First-principles data

We ran r2SCAN on MnCuNaSe3 (P21/m, No. 11) and found that its net spin moment is 0.53 μB/atom.

We ran r2SCAN on InZn5Sr12 (Immm, No. 71) and found that its net spin moment is 0.01 μB/atom.

We ran r2SCAN+rVV10 on K3Ac2NpTe6 (C2/m) and found that its separation of the two highest valence bands in the VBM spin channel is 0.06 eV.

We ran r2SCAN+U+rVV10 on VInKCl6 (P-31c, No. 163) and found that its conduction-band density-of-states effective mass is 1.1 m_e, its conduction-band effective DOS at room temperature is 3e+19 per cm³, its energy separation to the next conduction band of the same spin is 0.03 eV, its hole mass is 39 m_e, its valence-band density-of-states effective mass is 16 m_e and its effective DOS Nv (T = 300 K) is 1.6e+21 per cm³.